Simulation summary

Crystal	Symmetry	Method	Volume [Å³ per atom]
KCoS$_{2}$	P2$_{1}$/c	r2SCAN meta-GGA	24
KVS$_{2}$	I$\bar{4}$2d	DFT (PBE)	27